Simulation summary

| crystal | space group | system | theory | remark | result |
|---|---|---|---|---|---|
| Al | Fm-3m, cubic | Al-site Rh impurity at the edge dislocation (b = 1/2⟨110⟩), 1/2⟨110⟩(111) slip system, dislocation line along ⟨112⟩, one defect every 9.8 Å along the dislocation | DFT (PBEsol) | - | distance from Rh to its nearest atom (in the bulk) 2.77 Å; Löwdin charge of Rh (in the bulk) 0.32 e |
| monoclinic (P21/c) Hf0.5Zr0.5O2 with La on 12.5% of the cation sites, Ce on 6.25% of the cation sites and compensating vacancies on 3.12% of the O sites | - | stress-free, one quasi-random Hf13Zr13La4Ce2O62 cell | r2SCAN meta-GGA | not checked against measurements | mean optical permittivity 4.75 |
| bridged organosilica glass (SiCOH) with 25% CH2 and 75% O bridges (simulated as Si32C16O48H32) | - | reaction Si-O + H2O → Si-OH + H-O of one molecule with one Si-O bond, site selected for a low-lying product state, Si–O distance 1.62 Å, first shell of 4 O for the attacked Si and 2 Si for the leaving O, Si–O–Si = 162° | transition-state theory on r2SCAN+rVV10 | not checked against measurements; the glass is a bond-switching model; may be several orders of magnitude too high; no tunnelling or back reaction | log10 of the rate constant in s⁻¹ (once the molecule is beside the bond, 25 °C) -8.8; log10 of the rate per bond in s⁻¹ (in equilibrium with the gas at 1 bar, 25 °C) -9.8 |
| CH3 adsorbed on Al/Ni-terminated NiAl(110) precovered with 8.5 CH3 per nm² | - | 0.94 nm² cell | r2SCAN+rVV10//rev-vdW-DF2 | the same calculation in rev-vdW-DF2 missed its lab check on clean surfaces | adsorption energy (negative if bound) -0.72 eV; change in adsorption energy from the clean surface (positive if weaker) 0.97 eV |
| hydrogenated amorphous silicon nitride (SiN:H) with 20% H (modelled as Si44N62H26) | - | reaction Si-H + H2S → Si-SH + H2 of one molecule with one Si-H bond, at one 1.48 Å bond picked for a low transition state, with the attacked Si bonded to 1 H and 3 N, and the leaving H to 1 Si | r2SCAN+rVV10 | the glass is a bond-switching model | zero-point correction to the energy of the molecule beside the bond before it reacts (relative to the free gas and the empty glass) 0.06 eV |
| MoF6* + B* → MoF5* + BF* step on the (110) surface of Mo | - | - | rev-vdW-DF2 | this method missed its lab check; an adsorbed state has a lower form, perhaps behind a barrier; further bonds break past the saddle | activation barrier from the separately adsorbed reactants 0.90 eV |
| AlN | P63mc, hexagonal | recoil event initiated on the nitrogen sublattice, B4 (wurtzite) structure, knock-on atom with 4 bonds to Al, 192-atom box at 0 K, knock-on direction [-1 0.57 0.43 0.55], 33° from aiming at a first neighbour, Al atom at forward distance 1.6 Å and lateral offset 1.0 Å, one simulation with 20.6 eV initial kinetic energy | r2SCAN molecular dynamics | - | potential energy over the perfect crystal's (at 2.71 fs) 2.60 eV; potential energy over the perfect crystal's (at 3.42 fs) 4.19 eV; potential energy over the perfect crystal's (at 5.84 fs) 9.24 eV; potential energy over the perfect crystal's (at 7.79 fs) 9.01 eV; potential energy over the perfect crystal's (at 12.09 fs) 9.96 eV; potential energy over the perfect crystal's (at 17.88 fs) 13.60 eV |
| Ga_Hf defect near the interface between amorphous HfO2 and the amorphous InGaZn4O7 beneath it | - | a-HfO2 side, 3.8 Å from interface 1, site with 7 O nearest neighbors | HSE06 hybrid DFT | one site in one model; its depth differs with its charge | net spin moment (charge state -1) 0.00 μB; length of the Ga atom's shortest bond, to O (charge state -1) 1.802 Å; intrinsic atomic orbital (IAO) charge of the Ga atom (charge state -1) 1.05 e |
| F⁻-induced Si–C bond scission in SiF3–CH3 (low-k SiCOH cluster model) in aqueous solution | - | 4 additional explicit H₂O, etchant at 1 mol L⁻¹, associative reaction path | ωB97M-V/SMD//B3LYP-D4 | this method missed its lab check | Gibbs energy of the reactant complex relative to the separated reactants (25 °C) 33.3 kJ/mol; Gibbs energy of the first intermediate relative to the separated reactants (adduct, 25 °C) -4.9 kJ/mol; Gibbs energy of the second transition state relative to the separated reactants (Si-O forms, 25 °C) 14.0 kJ/mol; Gibbs energy of the second intermediate relative to the separated reactants (adduct, 25 °C) 13.3 kJ/mol; Gibbs energy of the third transition state relative to the separated reactants (Si-C breaks and H transfer, 25 °C) 116.7 kJ/mol; Gibbs energy of the product complex relative to the separated reactants (25 °C) -108.2 kJ/mol |
| AsGa2Rh5 | Pbam, orthorhombic | r2SCAN cell and atomic positions, with b > a > c | LAK + Boltzmann transport with a constant mean free path | not checked against measurements | transverse orbital magnetoresistance Δρ/ρ (averaged over three axes, with field times mean free path at 100 T nm) 2.4 %; transverse orbital magnetoresistance Δρ/ρ (averaged over three axes, with field times mean free path at 1000 T nm) 56 %; longitudinal orbital magnetoresistance Δρ/ρ (averaged over three axes, with field times mean free path at 100 T nm) 1.2 %; longitudinal orbital magnetoresistance Δρ/ρ (averaged over three axes, with field times mean free path at 1000 T nm) 23 % |
| InGaZnO4 (amorphous) | - | O atom (bonded to 3 In and 1 Zn; 2.65 Å from the defect) at an O vacancy holding one H (charge +1; as H on metal; the missing O was bonded to 3 In and 1 Ga; nearest metals In at 2.1 Å, In at 2.2 Å, Ga at 2.3 Å, In at 2.3 Å and Ga at 3.3 Å) | r2SCAN meta-GGA | not checked against measurements; a learned potential made the glass; without the cell's charged background, about 0.2 eV higher per unit of positive charge; with the core hole its sign may differ | initial-state O 1s binding-energy shift (relative to its element's mean in the defect-free film) -0.25 eV; initial-state O 1s binding-energy shift (relative to the same atom without the defect) 0.26 eV |
| gaseous SnMe(NMe2)2 | - | name: bis(dimethylamido)(methyl)tin | binary-encounter-Bethe (BEB) theory on Hartree-Fock orbitals with an ωB97M-V threshold | not checked against measurements; its ionization threshold is unsure | electron-impact ionization rate coefficient (Maxwellian electrons, kT = 2 eV) 1.1e-15 m³/s; electron-impact ionization rate coefficient (Maxwellian electrons, kT = 3 eV) 6.2e-15 m³/s; electron-impact ionization rate coefficient (Maxwellian electrons, kT = 5 eV) 3.4e-14 m³/s; electron-impact ionization rate coefficient (Maxwellian electrons, kT = 10 eV) 1.6e-13 m³/s |
| B31 NiSi | - | point defect C_Si | DFT (PBEsol) | not checked against measurements | change in formation energy at a hydrostatic volume change of -1.5% -98 meV; change in formation energy at a hydrostatic volume change of +1.5% 86 meV; change in formation energy at -2% biaxial strain in the (001) plane -276 meV; change in formation energy at +2% biaxial strain in the (001) plane 161 meV; change in formation energy at -1% strain under uniaxial stress along [100] -2 meV; change in formation energy at +1% strain under uniaxial stress along [100] 0 meV |
| adsorbed W cluster of 3 atoms on fluorinated alpha-Al2O3 (0001) having 15.3 F/nm² in bridging positions | - | best structure from the search, no reaction with the substrate | rev-vdW-DF2 | the same calculation in r2SCAN+rVV10 missed its lab check; a cluster changed between flat and heaped in this method; the flat form isn't level | binding energy per atom against isolated adatoms (positive if bound) 3.56 eV; energy to detach one atom as an isolated adatom 5.50 eV; energy per atom relative to the bulk metal 5.02 eV; binding energy per atom against free atoms (positive if bound) 3.71 eV |
| the gas-phase dissociation AlF2I⁻ → AlF2 + I⁻ | - | - | ωB97M-V//ωB97X-D3(BJ) | not checked against measurements | dissociation energy at 0 K 1.72 eV |
| CaGe2Ni2 | I4/mmm, tetragonal | r2SCAN-optimized geometry | DFT (PBEsol) | - | ballistic conductance per area (across the (001) plane) 0.648 ×10¹⁵ S/m²; ballistic conductance per area (across the (100) plane) 0.800 ×10¹⁵ S/m²; ballistic conductance per area (across the (110) plane) 0.778 ×10¹⁵ S/m²; ballistic conductance per area (across the (101) plane) 0.805 ×10¹⁵ S/m²; ballistic conductance per area (across the (111) plane) 0.791 ×10¹⁵ S/m² |
| gaseous SiBr(NMe2)⁺ | - | doublet, cation of: bromo(dimethylamido)silicon | ωB97X-D3(BJ) | - | Si-Br distance 2.136 Å; Si-N distance 1.642 Å; Br-Si-N angle 122 degrees |
| Ir in place of one Cu atom in the top plane of the Cu(111) surface | - | - | rev-vdW-DF2 | this method missed its lab check on pure metals | substitution energy (Ir taken from solid Ir, Cu returned to solid Cu) 0.59 eV; segregation energy (from the like site 4.1 Å deep, negative if this site is favored) 0.36 eV |
| +2 charge state of a peroxide created by self-trapping of holes in a-In-Ga-O (In-to-Ga ratio of 1 to 1) | - | on atoms within a few Å of an O site at the VBM, initially bonded to Ga (1.91 Å), In (2.04 Å) and In (2.13 Å) | HISS | a learned potential made the glass; not checked against measurements, and a related check on crystals missed; one site in one model | transition level below conduction band (+2/0) 2.42 eV; transition level above valence band (+2/0) 1.37 eV |
| Ta | Im-3m | (4 3 -1) surface, unreconstructed, vicinal to (110) | RPBE on rescaled PBEsol geometries | not checked against measurements | surface energy 2.42 J/m² |
| lanthanum-doped Hf0.5Zr0.5O2 in the polar Pca2_1 phase, La on 6.25% of cation sites with compensating V_O on 1.56% of O sites | - | biaxially strained (-3%) (001) film, one Hf15Zr15La2O63 special quasi-random supercell, monodomain state, direction 1 the long axis and direction 3 the polar axis, with P measured from fluorite | r2SCAN+rVV10 | functionals disagree widely | clamped-ion piezoelectric constant e33 0.61 C/m²; internal-strain part of the piezoelectric constant e33 -1.09 C/m² |
| Cl at the Ir(111)/TiN(111) coincidence interface with N-terminated TiN | - | solute on the most open Ir site, one per 1.02 nm², 16:13 cell match, 13.9° rotation, TiN strain 0.8% and 0.8% | r2SCAN meta-GGA | not checked against measurements; an idealized interface, with no sites tried inside the TiN; the solute relaxes over 1 Å off that site | segregation energy from a substitutional site in bulk Ir (negative if bound) -2.89 eV |
| gaseous Co(CO)(NO)(NCMe) | - | name: (acetonitrile)(carbonyl)(nitrosyl)cobalt | B2GP-PLYP-D3(BJ)//ωB97X-D3(BJ) | not checked against measurements; an electronic state is unsure | vertical ionization energy 7.25 eV; adiabatic ionization energy 7.11 eV |
| gas-phase reaction [ZnMe(NMe2)]2 → 2 ZnMe(NMe2) | - | - | a collision-limit estimate on ωB97M-V//PBE0-D3(BJ) | not checked against measurements | log10 of an upper bound on the high-pressure rate constant in s⁻¹ (200 °C) 4.9; log10 of an upper bound on the high-pressure rate constant in s⁻¹ (300 °C) 7.3; log10 of an upper bound on the high-pressure rate constant in s⁻¹ (400 °C) 8.9 |
| 4H-SiC(000-1) that is otherwise covered with H | - | reaction SiHCl(g) → SiHCl* (addition to dangling bonds; one Si atom bonds to the bare site) at a bare C atom, H adsorbed on a neighbouring C atom, 0.98 nm² slab cell | rev-vdW-DF2//r2SCAN+rVV10 | not checked against measurements | reaction energy (from the separated reactants to the product) -2.87 eV |
| Ir bulk crystal | Fm-3m | etch reaction Ir(s) + 2 HCl(g) + CO(g) → IrCl2(CO)(g) + H2(g) | r2SCAN+rVV10 | - | overall reaction energy per atom removed 1.22 eV |
| ZrO2:Ti (Pca2₁, Ti on 6.25% of cation sites) | - | in-plane cell vectors of the polar phase's (001) plane scaled by +1% biaxial strain, own orientation of lowest energy, one special quasi-random Zr30Ti2O64 cell | r2SCAN+rVV10 | - | effective coordination number of Ti 5.4; mean bond length of Ti 1.986 Å; effective coordination number of Zr 6.6; mean bond length of Zr 2.145 Å; effective coordination number of O 3.3; mean bond length of O 2.132 Å |
| monoclinic HfO2 | P21/c | Sc on Hf's site, charge -1 | r2SCAN meta-GGA | - | Bader charge of O (mean over 2 atoms 2.1 Å from the defect's centre) -1.29 e; Bader charge of O (mean over 2 atoms 2.2 Å from the defect's centre, the lower in value of 2 sorts there) -1.35 e; Bader charge of O (one atom 2.2 Å from the defect's centre, the higher in value of 2 sorts there) -1.29 e; Bader charge of O (mean over 2 atoms 2.3 Å from the defect's centre) -1.35 e; Bader charge of Hf (one atom 3.3 Å from the defect's centre) 2.64 e; Bader charge of Hf (mean over 5 atoms 3.4 Å from the defect's centre) 2.65 e |
| reaction Al(N(CH3)2)Cl2* → Al(N(CH3)2)Cl* + Cl* on Al-terminated θ-CuAl2(001) | - | - | harmonic transition-state theory on RPBE//rev-vdW-DF2 | - | log10 of the forward rate constant in s⁻¹ (200 °C) 10.5; log10 of the forward rate constant in s⁻¹ (300 °C) 10.9; log10 of the forward rate constant in s⁻¹ (400 °C) 11.2; log10 of the backward rate constant in s⁻¹ (300 °C, per site at unit coverages) 9.2; log10 of the reaction probability per collision from the gas (300 °C) 0.0 |
| gaseous acetylene (C2H2) | - | C atom (bonded to H and C; one of 2 alike), isolated molecule | r2SCAN on r2SCAN+rVV10 geometries | - | Bader charge of C (ground state) -0.74 e; Bader charge of C (with the core hole, counting its charge) -1.20 e |
| hydroxylated α-cristobalite SiO2(101) with 4.9 single silanols per nm² | - | reaction O-SiH3* + N2O → O-SiH2(OH)* + N2 (oxidant's insertion; following O-H* + SiH3(NiPr2) → O-SiH3* + HNiPr2; the grafted Si is bonded to one O of the surface), 1.63 nm² supercell | r2SCAN+rVV10 | - | zero-point correction to the activation barrier (from the adsorbed state) -0.12 eV; zero-point correction to the transition-state energy (relative to the separated reactants) -0.10 eV; zero-point correction to the adsorption energy before reaction 0.02 eV; zero-point correction to the reaction energy (from the separated reactants to the separated products) 0.03 eV |
| dangling bond on a Si atom back-bonded to three O atoms near the interface between nitrided SiO2 and Si(110) | - | 6.1 Å into the amorphous SiO2 from interface 1, total charge 0, reaction: Si• + H2 → Si-H + H | HSE06 + transition-state theory with a kT/h prefactor | one path at one site in one model; this method missed its lab check | log10 of the zero-point-corrected forward rate per second (at 125 °C) 8.6; log10 of the zero-point-corrected forward rate per second (at 400 °C) 10.6 |